Computed values

crystal  case  theory  remark  log10 of the site-normalised net rate (s⁻¹) at 150 °C, parallel reactions not considered  log10 of the site-normalised net rate (s⁻¹) at 250 °C, parallel reactions not considered  log10 of the site-normalised net rate (s⁻¹) at 350 °C, parallel reactions not considered
amorphous SiO2 with 4.1 OH per nm²  reaction [CHO2]* + Ru(tmm)(CO)3 → [CHO2]Ru(tmm)(CO)2* + CO (Ru(tmm)(CO)3 = tricarbonyl(trimethylenemethane)ruthenium) at a full inhibitor layer of HCOOH (bound by HCOOH + OH* → CHO2* + H2O; 4.1 per nm²), 1.45 nm² cell, gas at 10 Pa  transition-state theory on HSE06-D3(BJ)//r2SCAN+rVV10  not checked against measurements; an unconfirmed saddle; one patch of a glass that a learned potential made; the separated products may be too high; the slab has a lower form; with estimated vibrations  -19.3  -15.9  -13.6